Calculated properties

formula; case; functional; remark; initial-state O 1s core-level shift (CLS) from the mean O binding energy in the defect-free film [eV]; change in the atom's initial-state O 1s binding energy on introducing the defect [eV]
glassy Ga2O3; "O atom (bonded to 3 Ga; 2.66 Å from the defect) at an O vacancy with one H 2.4 Å away (charge -1; as H on metal; the missing O was bonded to 4 Ga; the metals nearest to the vacant site are Ga at 1.2 Å, Ga at 1.5 Å, Ga at 3.2 Å, Ga at 3.4 Å and Ga at 3.4 Å)"; r2SCAN; "not checked against measurements; a learned potential made the glass; metals trap two of the electrons; without the cell's charged background, about 0.2 eV higher per unit of positive charge; with the core hole its sign may differ"; 0.00; 0.16
amorphous Ga-Zn oxide (Ga:Zn = 1:1); "O atom (bonded to 2 Ga and 1 Zn; 2.04 Å from the defect) at an O vacancy (charge +2; the missing O was bonded to 2 Ga and 1 Zn; nearest metals Ga at 2.0 Å, Ga at 2.1 Å, Zn at 2.1 Å, Ga at 2.2 Å and Ga at 3.2 Å)"; r2SCAN; "not checked against measurements; a learned potential made the glass; includes a lasting rearrangement of the glass; without the cell's charged background, about 0.2 eV higher per unit of positive charge; with the core hole its sign may differ"; 0.42; 0.74